Computed values

| compound | space group | theory | remark | electron effective mass m* [m_e] |
|---|---|---|---|---|
| HgGaAlTeS₂Se | P1, #1 | TASK | - | 0.24 |
| CdZnSi2P4 | I-4 | SCAN+rVV10 | - | 0.42 |
| GaSbNAs | Pmn2₁, #31 | HSE | - | 0.26 |
| In₂SeS | P2/m, #10 | HSE06+D3(BJ) | - | 0.14 |
| SrSc2Te4 | P2/m | GAM | - | 0.54 |
| LiAgAl₂Te₄ | I4̄, #82 | MGGAC | - | 0.44 |
| NaGeSb | R3m | r²SCAN | doubtful: the gap is so narrow that the bands may be inverted | 0.25 |
| PbCdSe₂ | P4̄m2, #115 | GGA-PBEsol | - | 0.68 |
| MgSiPAs | I2₁2₁2₁, #24 | r²SCAN+D4+SOC | - | 0.34 |
| HfTi₂GeC₄ | P3m1, #156 | HSE | - | 0.52 |
| SrMgNI | P6₃mc, #186 | GGA-PBEsol | - | 0.20 |
| Rb₂H₂S | C2/c, #15 | GGA-PBEsol | - | 0.58 |
| Sr₂TeH₂ | I4/mmm, #139 | LDA (VWN) | - | 0.37 |
| Hg₄MgZnSeTe₅ | Cm, #8 | r²SCAN | doubtful: the gap is so narrow that the bands may be inverted | 0.03 |
| InAlBP₃ | Cm, #8 | r²SCAN | - | 0.35 |
| NaLiHfF₆ | P312, #149 | r²SCAN | doubtful | 4.89 |
| TlLiCd₃O₄ | Cm, #8 | DFT-LDA | - | 0.55 |
| Sr₄Se₃S | Pm3̄m, #221 | OFR2 | - | 0.39 |
| Ge₂SSe₃ | Cm, #8 | PBEsol+D3(BJ) | - | 0.37 |
| K3Al2GaSb3H3 | Cm | DFT-LDA | doubtful | 0.12 |
| Sr₂HfTe₄ | Pbam, #55 | MGGAC | - | 0.54 |
| NaCd₂InS₄ | I4̄2m, #121 | DFT-LDA | - | 0.17 |
| GaAl₂As₂Sb | I4̄m2, #119 | HLE17 | - | 0.09 |
| Rb₃Cl₂Br | P3̄m1, #164 | WC | - | 0.41 |